At the HSE06-D3(BJ)//r2SCAN+rVV10 level, the reaction O-H* + HfCl4 → O-HfCl3* + HCl at a full inhibitor layer of CF3COOH (bound by CF3COOH + OH* → C2O2F3* + H2O; 4.2 per nm²), less one molecule per cell, on amorphous HfO2 with 6.7 OH/nm² (1.19 nm² supercell) (remark: not checked against measurements; one patch of a glass that a learned potential made) shows a reaction energy (from the separated reactants to the separated products) of 0.43 eV.
According to optB88-vdW//r2SCAN+rVV10, the reaction [C5H7O2]* + MoO2Cl2 → Cl* + [C5H7O2]MoO2Cl* at a full inhibitor layer of acetylacetone (enol) (bound by Hacac + OH* → C5H7O2* + H2O; 3.6 per nm²) on amorphous Al2O3 with 7.2 OH/nm² (1.11 nm² supercell) (remark: not checked against measurements; a product has no bond to the surface, and might desorb; one patch of a glass that a learned potential made; the slab has a lower form) has a reaction energy (from the separated reactants to the adsorbed products) of -1.24 eV.
At the r2SCAN+rVV10//rev-vdW-DF2 level, the reaction MoCpCl2* → MoCpCl* + Cl* on Mo(110) (remark: this method puts whole depositions too far uphill) shows a reaction energy (each species adsorbed separately) of -0.75 eV.
At the rev-vdW-DF2//r2SCAN+rVV10 level, the reaction N-H* + MoCl5 → N-MoCl4* + HCl at a full inhibitor layer of CF3C2H4SH (bound by CF3C2H4SH + NH2* → C3H4SF3* + NH3; 3.4 per nm²), less one molecule per cell, on amorphous Si3N4 with 4.3 NH2 and 4.3 NH per nm² (1.16 nm² cell) (remark: not checked against measurements; its edge-sharing tetrahedra may be unusually reactive; one patch of a glass that a learned potential made; the reference layer relaxed to a lower form; the slab has a lower form) shows a reaction energy (from the separated reactants to the separated products) of 0.06 eV.